First-principles data

Ag2AlF5 (Immm) by DFT (r2SCAN) → maximum phonon frequency 682 cm-1, highest LO phonon frequency at Γ 682 cm-1, phonon band centre 269 cm-1, Debye temperature Θ_D based on the mean phonon frequency ⟨ω⟩ 516 K, widest phononic band gap 34 cm-1, E_ZPE 50.0 meV per atom
RbKS (Pnma) by r2SCAN+rVV10 → maximum phonon frequency 248 cm-1, highest LO phonon frequency at Γ 248 cm-1, phonon band centre 116 cm-1, Debye temperature Θ_D based on the mean phonon frequency ⟨ω⟩ 222 K, widest phononic band gap 0 cm-1, E_ZPE 21.5 meV per atom
Aurivillius-phase Bi2W2O9 (Pbcn) by DFT (r2SCAN) → maximum phonon frequency 1025 cm-1, phonon band centre 351 cm-1, Debye temperature Θ_D based on the mean phonon frequency ⟨ω⟩ 673 K, widest phononic band gap 0 cm-1, E_ZPE 65.2 meV per atom, constant-volume specific heat (Cv, 298 K) 0.268 kJ/(kg K)
BaSi7N10 (Pc) by DFT (r2SCAN) → maximum phonon frequency 1227 cm-1, highest LO phonon frequency at Γ 1227 cm-1, phonon band centre 580 cm-1, Debye temperature Θ_D based on the mean phonon frequency ⟨ω⟩ 1112 K, widest phononic band gap 34 cm-1, E_ZPE 107.8 meV per atom
Pd5ZnP (P4/mmm) by DFT (r2SCAN) → maximum phonon frequency 333 cm-1, phonon band centre 159 cm-1, Debye temperature Θ_D based on the mean phonon frequency ⟨ω⟩ 305 K, widest phononic band gap 33 cm-1, E_ZPE 29.5 meV per atom, constant-volume specific heat (Cv, 298 K) 0.262 kJ/(kg K)
Pb2Se5 (P1) by r2SCAN+rVV10 → maximum phonon frequency 262 cm-1, highest LO phonon frequency at Γ 251 cm-1, phonon band centre 100 cm-1, Debye temperature Θ_D based on the mean phonon frequency ⟨ω⟩ 192 K, widest phononic band gap 47 cm-1, E_ZPE 18.6 meV per atom
Ba2Fe(BO3)2 (P-1) by r2SCAN+U → maximum phonon frequency 1334 cm-1, highest LO phonon frequency at Γ 1333 cm-1, phonon band centre 440 cm-1, Debye temperature Θ_D based on the mean phonon frequency ⟨ω⟩ 845 K, widest phononic band gap 231 cm-1, E_ZPE 81.9 meV per atom
Hf4Co7Ge6 (Im-3m) by DFT (r2SCAN) → maximum phonon frequency 322 cm-1, phonon band centre 188 cm-1, Debye temperature Θ_D based on the mean phonon frequency ⟨ω⟩ 361 K, widest phononic band gap 0 cm-1, E_ZPE 35.0 meV per atom, constant-volume specific heat (Cv, 298 K) 0.252 kJ/(kg K)
MgS (R3m) by DFT (r2SCAN) → maximum phonon frequency 435 cm-1, highest LO phonon frequency at Γ 435 cm-1, phonon band centre 248 cm-1, Debye temperature Θ_D based on the mean phonon frequency ⟨ω⟩ 477 K, widest phononic band gap 15 cm-1, E_ZPE 46.2 meV per atom [experiment: MgS (NaCl type, Fm-3m): zone-centre LO phonon = 430 cm⁻¹]
Ti2AlC MAX phase (P63/mmc) by DFT (r2SCAN) → maximum phonon frequency 687 cm-1, phonon band centre 352 cm-1, Debye temperature Θ_D based on the mean phonon frequency ⟨ω⟩ 676 K, widest phononic band gap 167 cm-1, E_ZPE 65.6 meV per atom, constant-volume specific heat (Cv, 298 K) 0.575 kJ/(kg K) [experiment: Debye temperature = 746 K (211 MAX phase, calorimetric)]
GaCr3HfSe8 (R3m) by DFT (r2SCAN) → maximum phonon frequency 286 cm-1, highest LO phonon frequency at Γ 286 cm-1, phonon band centre 169 cm-1, Debye temperature Θ_D based on the mean phonon frequency ⟨ω⟩ 323 K, widest phononic band gap 7 cm-1, E_ZPE 31.3 meV per atom
CsBi2CuS4 (Cmc21) by r2SCAN+rVV10 → maximum phonon frequency 317 cm-1, highest LO phonon frequency at Γ 308 cm-1, phonon band centre 138 cm-1, Debye temperature Θ_D based on the mean phonon frequency ⟨ω⟩ 264 K, widest phononic band gap 28 cm-1, E_ZPE 25.6 meV per atom
La3OsO7 (Cmcm) by DFT (r2SCAN) → maximum phonon frequency 755 cm-1, phonon band centre 297 cm-1, Debye temperature Θ_D based on the mean phonon frequency ⟨ω⟩ 570 K, widest phononic band gap 26 cm-1, E_ZPE 55.2 meV per atom, constant-volume specific heat (Cv, 298 K) 0.313 kJ/(kg K)
apatite-type Sr5(AsO4)3Cl by DFT (r2SCAN) → maximum phonon frequency 882 cm-1, phonon band centre 332 cm-1, Debye temperature Θ_D based on the mean phonon frequency ⟨ω⟩ 637 K, widest phononic band gap 340 cm-1, E_ZPE 61.7 meV per atom, constant-volume specific heat (Cv, 298 K) 0.461 kJ/(kg K)
swedenborgite (NaBe4SbO7) by DFT (r2SCAN) → maximum phonon frequency 1005 cm-1, highest LO phonon frequency at Γ 1005 cm-1, phonon band centre 519 cm-1, Debye temperature Θ_D based on the mean phonon frequency ⟨ω⟩ 995 K, widest phononic band gap 47 cm-1, E_ZPE 96.5 meV per atom
TlAlS2 (C2/c) by r2SCAN+rVV10 → maximum phonon frequency 509 cm-1, highest LO phonon frequency at Γ 509 cm-1, phonon band centre 208 cm-1, Debye temperature Θ_D based on the mean phonon frequency ⟨ω⟩ 400 K, widest phononic band gap 85 cm-1, E_ZPE 38.8 meV per atom
SrGa2(P2O7)2 (P-1) by DFT (r2SCAN) → maximum phonon frequency 1281 cm-1, highest LO phonon frequency at Γ 1279 cm-1, phonon band centre 509 cm-1, Debye temperature Θ_D based on the mean phonon frequency ⟨ω⟩ 977 K, widest phononic band gap 155 cm-1, E_ZPE 94.7 meV per atom
antiperovskite Ti3InC (Pm-3m) by DFT (r2SCAN) → maximum phonon frequency 640 cm-1, phonon band centre 280 cm-1, Debye temperature Θ_D based on the mean phonon frequency ⟨ω⟩ 537 K, widest phononic band gap 207 cm-1, E_ZPE 52.1 meV per atom, constant-volume specific heat (Cv, 298 K) 0.387 kJ/(kg K)
AlCrW2O8 (P2/c) by r2SCAN+U → maximum phonon frequency 842 cm-1, highest LO phonon frequency at Γ 842 cm-1, phonon band centre 417 cm-1, Debye temperature Θ_D based on the mean phonon frequency ⟨ω⟩ 800 K, widest phononic band gap 0 cm-1, E_ZPE 77.6 meV per atom
Rb3Se2S (P-62m) by r2SCAN+rVV10 → maximum phonon frequency 476 cm-1, phonon band centre 104 cm-1, Debye temperature Θ_D based on the mean phonon frequency ⟨ω⟩ 199 K, widest phononic band gap 210 cm-1, E_ZPE 19.3 meV per atom, constant-volume specific heat (Cv, 298 K) 0.325 kJ/(kg K)
InGeSbO6 (P42nm) by DFT (r2SCAN) → maximum phonon frequency 808 cm-1, phonon band centre 398 cm-1, Debye temperature Θ_D based on the mean phonon frequency ⟨ω⟩ 764 K, widest phononic band gap 27 cm-1, E_ZPE 74.1 meV per atom, constant-volume specific heat (Cv, 298 K) 0.402 kJ/(kg K)
Na2RuO3 (C2/c) by DFT (r2SCAN) → maximum phonon frequency 629 cm-1, highest LO phonon frequency at Γ 629 cm-1, phonon band centre 334 cm-1, Debye temperature Θ_D based on the mean phonon frequency ⟨ω⟩ 640 K, widest phononic band gap 26 cm-1, E_ZPE 62.0 meV per atom
Ba2NiZrS5 (Cmc21) by r2SCAN+rVV10 → maximum phonon frequency 350 cm-1, highest LO phonon frequency at Γ 350 cm-1, phonon band centre 180 cm-1, Debye temperature Θ_D based on the mean phonon frequency ⟨ω⟩ 345 K, widest phononic band gap 0 cm-1, E_ZPE 33.5 meV per atom
Cs2KRhF6 (Fm-3m) by DFT (r2SCAN) → maximum phonon frequency 549 cm-1, highest LO phonon frequency at Γ 549 cm-1, phonon band centre 214 cm-1, Debye temperature Θ_D based on the mean phonon frequency ⟨ω⟩ 411 K, widest phononic band gap 215 cm-1, E_ZPE 39.8 meV per atom